Crystal; Symmetry; System; Functional; Remark; Result
GaAlO3; R32; interstitial H; DD-RSH-CAM; -; "transition level above valence band (+1/-1) 6.41 eV; transition level below conduction band (+1/-1) 1.26 eV"
Zn3P2S8; P-4n2; Al incorporated on the Zn sublattice (AlZn), Wyck. 4h, x/a = 0, y/b = 0.5, z/c = 0.02; HSE06; -; "transition level above valence band (+1/-1) 2.42 eV; transition level below conduction band (+1/-1) 1.03 eV; transition level above valence band (-1/-2) 3.19 eV; transition level below conduction band (-1/-2) 0.27 eV; transition level above valence band (-2/-3) 3.43 eV; transition level below conduction band (-2/-3) 0.02 eV"
PbFCl-type NdSF; -; Gd incorporated on the Nd sublattice (GdNd); r2SCAN with HSE06 band edges; "Its formation energy is below zero at every Fermi level, so either the crystal takes up this defect in bulk, or a competing phase that would limit it isn't listed, or that is only the error of Gd's chemical potential; 4f levels left out"; "transition level above valence band (+1/0) 0.06 eV; transition level below conduction band (+1/0) 2.09 eV"
monoclinic HfO2; -; Y–vacancy defect pair (YHf–VO); r2SCAN; at or just beyond a band edge in HSE06; transition level above valence band (-2/-3) 4.96 eV
Cd4Te3S; Pmm2; Cd monovacancy (VCd), Wyck. 1b, frac. coords. 0 0.5 0.06; HSE06; further charges may be stable; "transition level above valence band (+2/0) 0.06 eV; transition level below conduction band (+2/0) 1.29 eV; transition level above valence band (0/-2) 0.57 eV; transition level below conduction band (0/-2) 0.78 eV"
MgZnSe2; Pmn21; Se on Zn's site; HSE06; -; "transition level above valence band (+2/+1) 0.34 eV; transition level below conduction band (+2/+1) 2.64 eV; transition level above valence band (+1/0) 0.74 eV; transition level below conduction band (+1/0) 2.24 eV; transition level above valence band (0/-1) 2.13 eV; transition level below conduction band (0/-1) 0.85 eV"
Ca2Hf7O16; R-3; O interstitial (O_i); HSE06; -; "transition level above valence band (+2/+1) 0.50 eV; transition level below conduction band (+2/+1) 5.47 eV; transition level above valence band (+1/0) 0.79 eV; transition level below conduction band (+1/0) 5.19 eV; transition level above valence band (0/-2) 1.82 eV; transition level below conduction band (0/-2) 4.15 eV"
BaTe4O9; C2/c; N incorporated on the O sublattice (NO), 8f site at (0.01, 0.5, 0.06); HSE06; further charges may be stable; "transition level above valence band (+3/-1) 1.26 eV; transition level below conduction band (+3/-1) 3.04 eV"